First-principles data

* Bi2Te3-type In2Te3 (R-3m), Ca substituting for In, 1 in 14: rVV10 energy of substitution -1.9 eV
* MgZrRhAl (F-43m), Hg substituting for Al, 1 in 8: PBEsol+D3(BJ)-ATM energy of substitution 1.0 eV
* monoclinic InLa2SrN (P2/m), Pb substituting for In, 1-in-6 replacement: GGA-PBEsol energy of substitution -0.7 eV
* tetragonal Al5PtMg (P4/mmm), Ga substituting for Al (11-fold site), 1-in-20 replacement: PET-OMat-S (machine-learned potential) energy of substitution 0.2 eV
* orthorhombic SnCu2BaSe4 (Ama2), vanadium substituting for Sn, 1-in-4 replacement: r²SCAN+D3(BJ)-ATM (remark: doubtful: it includes the strain energy of another functional's geometry) energy of substitution -0.6 eV
* LaGa2Al2 (I4/mmm), Ba substituting for La, 1 in 9: r²SCAN+SOC energy of substitution 0.8 eV
* tetragonal IrFeYSi2 (I-4m2), Mn substituting for Fe, 1-in-5 replacement: DFT-LDA (remark: doubtful: it includes the strain energy of another functional's geometry) energy of substitution 0.7 eV
* scheelite-type VScO4 (I41/a), Lu substituting for vanadium, 1-in-8 replacement: r²SCAN+D3(BJ)-ATM energy of substitution 2.6 eV